First-principles data

bare W(110) versus amorphous SiO2 with 4.1 OH per nm², initial uptake of MoOCl4 after the inhibitor acetylacetone (enol) (100 Pa; a layer with a one-molecule gap in each cell wherever it stays), precursor at 10 Pa by transition-state theory on r2SCAN+rVV10 (no better than guessing on published processes) (remark: this method missed its lab check on sticking probabilities; first steps on ideal surfaces, not a film's selectivity; one patch of a glass that a learned potential made; the slab has a lower form; this approach missed its lab check on selectivity; uptake on W(110) may be too high) => log10(R_W(110)/R_SiO2) for uptake at 250 °C 1.2, log10(R_W(110)/R_SiO2) for uptake at 400 °C 1.8, log10(R_W(110)/R_SiO2) for uptake at 550 °C 2.3